First-principles data

| Formula | Case | Method | Remark | Si 2p3/2 BE (vs. E_vac of the adsorbate-free surface, one-point calibration to experiment) [eV] | Si 2p3/2 core-level shift with respect to the substrate line [eV] | Si 2p3/2 BE shift from the substrate line (initial-state part only) [eV] | ΔBE_final(Si 2p3/2) vs. substrate peak [eV] |
|---|---|---|---|---|---|---|---|
| clean (100) surface of silicon with p(2×2) ordering of buckled dimers | surface Si atom (bonded to 3 Si, and to Al of the adsorbate; 0.2 Å below the adsorbate-free surface's top heavy atom) beside intact adsorbed AlEt3, adsorbed at a surface density of 0.85 × 10¹⁴ per cm² | r2SCAN ΔSCF on r2SCAN+rVV10 geometries | its lab check passed, but had no case like this; at best metastable, as a reacted form is lower | 103.85 | -0.40 | -0.46 | 0.06 |